Calculated properties

Formula; Space group; experimental value; Theory; Result
PdAuSb8; C222; -; PBE; "crystallographic density Dx 7.979 g/cc; mean nearest-neighbor separation 2.819 Å; cell parameter a 6.416 Å; b-axis length 12.53 Å; unit-cell parameter c 6.615 Å; average nearest-neighbor distance at the 4-coordinate Sb site 3.013 Å"
Cs2GeCl3I3; R3m; -; PBEsol; "crystallographic density Dx 4.147 g/cc; mean nearest-neighbor separation 2.784 Å; cell parameter a 7.837 Å; unit-cell parameter c 18.65 Å; average nearest-neighbor distance at the 3-coordinate Ge site 2.312 Å"
ScCu2GaO4; P312; -; PBEsol; "crystallographic density Dx 5.418 g/cc; mean nearest-neighbor separation 1.883 Å; cell parameter a 5.342 Å; unit-cell parameter c 11.38 Å"
ScAlO3; R32; ScAlO3 (perovskite, Pnma): density 4.28 g/cm³; PBEsol; "crystallographic density Dx 3.987 g/cc; mean nearest-neighbor separation 1.952 Å; cell parameter a 5.056 Å; unit-cell parameter c 13.54 Å; average nearest-neighbor distance at the 6-coordinate Al site 1.949 Å"
NbIr; Pmma; NbIr (L1_0, P4/mmm): density 15.2 g/cm³; PBEsol; "crystallographic density Dx 15.14 g/cc; mean nearest-neighbor separation 2.744 Å; cell parameter a 4.558 Å; b-axis length 2.818 Å; unit-cell parameter c 4.869 Å; average nearest-neighbor distance at the 12-coordinate Nb site 2.813 Å"
Li3Zn; I4/mmm; -; PBEsol; "crystallographic density Dx 2.253 g/cc; mean nearest-neighbor separation 2.786 Å; cell parameter a 4.107 Å; unit-cell parameter c 7.535 Å; average nearest-neighbor distance at the 12-coordinate Zn site 2.826 Å"
Hf2VTaSi4; Pmmm; -; PBE; "crystallographic density Dx 9.096 g/cc; mean nearest-neighbor separation 2.602 Å; cell parameter a 3.678 Å; b-axis length 4.602 Å; unit-cell parameter c 7.563 Å; average nearest-neighbor distance at the 12-coordinate Ta site 2.809 Å"
cubic perovskite CsSrBr3; -; -; PBEsol; "crystallographic density Dx 3.716 g/cc; mean nearest-neighbor separation 3.196 Å; cell parameter a 5.903 Å; average nearest-neighbor distance at the 6-coordinate Sr site 2.951 Å"